r2SCAN+rVV10 gives an aluminum nitride (10-10)/copper gallium oxide (11-20) junction an interfacial work of separation of 3.16 J/m2, a minimum distance across the interface d_min of 1.82 Å and an interface dipole of 0.94 eV.
r2SCAN+rVV10 gives Fm-3m Ir(100) on Fm-3m LaN(100) (remark: this method failed a lab check: work of separation) an interfacial work of separation of 2.59 J/m2.
r2SCAN+rVV10 gives a vanadium monoboride (010)/bismuth selenide (0001) junction (remark: this method failed a lab check: work of separation) an interfacial work of separation of 2.46 J/m2.
r2SCAN+rVV10 gives a manganese telluride (0001)/indium arsenide (111)A junction an interfacial work of separation of 1.07 J/m2, a minimum distance across the interface d_min of 2.57 Å and an interface dipole of 0.97 eV.
r2SCAN+rVV10 gives a gold(100)/monoclinic hafnium oxide (11-1) junction (remark: this method failed a lab check: work of separation) an interfacial work of separation of 0.85 J/m2.
r2SCAN+rVV10 predicts that TiN(001) on Sn-ended SrSnO3(010) (orthorhombic perovskite structure) (remark: this method failed its lab check) has an interfacial work of separation of 2.42 J/m2 and a metal–substrate work of adhesion Wa (not exceeding 2σ_metal) of 2.42 J/m2.
r2SCAN+rVV10 gives a silver thioarsenate (110)/triclinic HZO(101) [baddeleyite (-101)] junction an interfacial work of separation of 0.62 J/m2, a minimum distance across the interface d_min of 2.18 Å and an interface dipole of 0.18 eV.
r2SCAN+rVV10 predicts that zirconium monosilicide (210) with a ruthenium aluminide (110) overlayer (remark: this method failed its lab check) has an interfacial work of separation of 3.62 J/m2, a metal–substrate work of adhesion Wa (not exceeding 2σ_metal) of 3.62 J/m2 and an angle of contact of 70 °.